Q: What does r²SCAN give for a B substitutional on Ge in alpha-quartz GeO2 (charge -1) (remark: such values missed their lab check)?
A: The average change in oxygen 1s binding energy from its perfect-crystal value for 2 atoms 3.6 Å from the defect center (initial-state approximation) is -0.74 eV and the O 1s XPS binding energy shift from the pristine host (initial-state approximation, one atom 3.9 Å away from the defect center) is -0.68 eV.

Q: What does rev-vdW-DF2 give for an adlayer of (CH3)3CN on Mo(110) (1.75 nm² cell) (remark: the surface itself rearranges; a forced packing, past saturation)?
A: The work function Φ at 4.6 nm⁻² is 3.10 eV, the average net Bader charge on each adsorbate at 4.6 nm^-2 is -0.94 e, the work function Φ at 5.1 nm⁻² is 3.11 eV and the average net Bader charge on each adsorbate at 5.1 nm^-2 is -0.89 e.